According to BEEF-vdW, Sr4Cl3FAt4 (space group I-42m) has an electron effective mass m* of 0.25 m_0. According to PBEsol, Mg3Cd3Se2Te4 (space group P3m1) (-0.5% biaxial strain in the (0001) plane) (remark: doubtful) has an average high-frequency dielectric constant of 6.780 and an isotropically averaged refractive index n(λ → ∞) of 2.604. According to r²SCAN, Ag2Cu3Al2 (space group C2/m) (-1% uniaxial strain along [001]) has a lowest optical phonon frequency at Γ (imaginary shown as negative) of 77.31 cm-1. According to r²SCAN, Ta4AlGe (space group I422) has a ΔH_f of -0.31 eV atom⁻¹.